DFT results

Compound	System	Functional	Remark	Result
bare InP(110)	surface P atom (bonded to 3 In, and to Mo of the adsorbate; 0.3 Å below the adsorbate-free surface's top heavy atom) beside intact adsorbed MoO2Cl2, coverage 0.68 per nm²	r²SCAN ΔSCF on r²SCAN+rVV10 geometries	its lab check passed, but had no case like this	P 2p3/2 binding energy (referenced to the vacuum level of the adsorbate-free surface, calibrated to one measured line) 133.74 eV; P 2p3/2 relative binding energy (substrate line set to zero) 0.42 eV; initial-state part of BE(P 2p3/2) − BE(substrate P 2p3/2) 0.33 eV; final-state contribution to the P 2p3/2 core-level shift relative to the substrate peak 0.09 eV
adsorbate-free Ru (0001) facet	P atom (bonded to 3 O and C) of intact adsorbed BuPO3H2, adsorbate coverage of 0.63 per nm²	r²SCAN ΔSCF on r²SCAN+rVV10 geometries	its lab check passed, but had no case like this	P 2p3/2 core-level binding energy relative to EF (calibrated against one experimental peak) 133.92 eV